## zircon-type tantalum borate
the Bethe-Salpeter equation for an X-ray absorption spectrum (on r²SCAN's bands) results
B K-edge XANES first-peak cross section (BSE): 2.66 Mb

## BaAl2O(BO3)2 (space group R32)
the Bethe-Salpeter equation for an X-ray absorption spectrum (on r²SCAN's bands) results
B K-edge XANES first-peak cross section (BSE): 9.40 Mb